First-principles data

BuPO3H2 adsorbed on bare TiN(100), coverage 0.56 per nm², reacted: split into C4H10PO3 (on Ti) and H (on Ti), 1 O-H bond opened | r2SCAN+rVV10 (remark: this method missed its lab check; other products may be lower) | reactive adsorption energy from the gas (negative if exothermic) -3.46 eV
W cluster with 3 atoms on Ag(111), lowest total energy among the structures sampled, no cluster-surface reaction | RPBE (remark: the same calculation in r2SCAN+rVV10 missed its lab check; rests on an intact structure that is metastable against reacting with the surface) | binding energy per atom against isolated adatoms (positive if bound) 2.52 eV | energy to detach one atom as an isolated adatom 4.07 eV | energy per atom relative to the bulk metal 3.28 eV | binding energy per atom against free atoms (positive if bound) 4.37 eV
(0001) face of alpha-quartz SiO2 bearing 9.7 fluorine atoms per square nanometer, etch step (*O)2SiF2 + H2O(g) → (*O)SiF2(OH) + *OH (H2O breaking the Si-O back bond), 1.44 nm² slab model | HSE06-D3(BJ)//r2SCAN+rVV10 (remark: not checked against measurements) | adsorption energy before reaction (negative if bound) -0.28 eV | reaction energy (from the separated reactants to the product) -0.11 eV
Ru(0001) bearing 1.0 terrace O per nm², etch step *RuO + *O → RuO2(g) (the Ru is an adatom, and takes O from the terrace), A = 1.01 nm² per surface cell | transition-state theory on rev-vdW-DF2//r2SCAN+rVV10 (remark: not checked against measurements; a higher saddle may lie on the way; a structure isn't fully relaxed; its electronic state is in doubt; the products lie above the transition state; the saddle may be that of another motion) | log10 of the rate constant of crossing the barrier in s⁻¹ (25 °C) 5.6 | log10 of the rate constant of crossing the barrier in s⁻¹ (250 °C) 9.2 | log10 of the rate constant of crossing the barrier in s⁻¹ (600 °C) 11.1
polar orthorhombic (Pca21) Hf0.5Zr0.5O2 with Ti on 6.25% of the cation sites, epitaxially strained to the (111) plane of the polar phase at -1% biaxial strain, in its own lowest-energy orientation, single Hf15Zr15Ti2O64 SQS | DFT (PBEsol) (remark: not checked against measurements) | shortest edge of the pseudocubic cell 4.995 Å | middle edge of the pseudocubic cell 5.024 Å | longest edge of the pseudocubic cell 5.209 Å
isolated N⁰–K⁰ atom pair, lowest electronic state found, unrestricted calculation | scalar-relativistic r2SCAN | expectation value of S² (0.35 Å apart) 0.00 | expectation value of S² (0.4 Å apart) 0.00 | expectation value of S² (0.45 Å apart) 0.00 | expectation value of S² (0.5 Å apart) 0.00 | expectation value of S² (0.6 Å apart) 0.00 | expectation value of S² (0.7 Å apart) 0.00
the gas-phase dissociation V(NEtMe)2 → V(NEtMe) + NEtMe | ωB97M-V//ωB97X-D3(BJ) (remark: not checked against measurements) | bond dissociation energy at 0 K 3.29 eV
In_Ta in TaSi2(10-12) (Si-terminated, site depth 4.2 Å) | r2SCAN+rVV10 on rescaled rev-vdW-DF2 geometries (remark: the same calculation in rev-vdW-DF2 missed its lab check on pure metals) | substitution energy (In taken from gaseous InH3 minus 3/2 H2, Ta returned to solid Ta) 2.63 eV
amorphous In-Ga-Zn oxide (In:Ga:Zn = 4:2:3), Zn atom (bonded to 4 O at 1.89 to 2.02 Å), defect-free, quenched sample 6 | DFT (r2SCAN) (remark: such values missed their lab check; a learned potential made the glass) | quadrupole coupling C_Q of ⁶⁷Zn -12.9 MHz | field-gradient asymmetry η 0.74
the gas-phase dissociation GeCl4(NH3) → GeCl3(NH3) + Cl | r2SCAN-D4//ωB97X-D3(BJ) (remark: not checked against measurements) | bond dissociation energy at 0 K 3.27 eV
initially clean GaN(10-10) with 4.1 adsorbed HF molecules per nm², A = 0.99 nm² per surface cell | RPBE//r2SCAN+rVV10 | shift of the vacuum level from the unmodified surface (against the potential deep in the slab) 1.42 eV
AlCl3 on the bare MgO(100) surface, intact molecule, surface coverage 0.71 nm^-2 | r2SCAN+rVV10 | net Bader charge on the adsorbate -0.08 e | vacuum level shift on adsorption 1.04 eV